DFT results

CrSBr, sheet | HSE | magnetization M 1.0 μ_B/atom
NbFeSe₄ (P6̄m2), -1.2% biaxial strain in the (0001) plane | rev-vdW-DF2 | magnetization M 0.2 μ_B/atom
rock-salt chromium(III) nitride | GGA-PBE (remark: not the ground state) | magnetization M 1.2 μ_B/atom
VTiNb₂S₈ (Cm), +2% biaxial strain in the (001) plane | GGA-PBEsol | magnetization M 0.1 μ_B/atom
rutile cobalt difluoride | PBE+U | magnetization M 0.0 μ_B/atom
spinel V₃O₄, +1.2% biaxial strain in the (001) plane | GGA-PBEsol | magnetization M 0.9 μ_B/atom
Na2BaV4O12 (P4/mmm) | PBE+U | magnetization M 0.0 μ_B/atom
Rh₂EuAs₂ (I4/mmm), on the lattice of EuFe2As2 | GGA-PBE | magnetization M 1.4 μ_B/atom